Simulation summary

Q: What does LDA on r2SCAN+rVV10 geometries give for a freestanding anatase (I41/amd) TiO2 (001) slab with 5 cation layers (zero adsorbate coverage) (remark: not checked against measurements; these methods wrongly put other TiO2 phases below rutile)?
A: The relative energy with respect to the bulk rutile phase (P42/mnm) is 437.4 meV per cation and the bulk energy of the corresponding polymorph with respect to rutile (P42/mnm) is -35.8 meV per cation.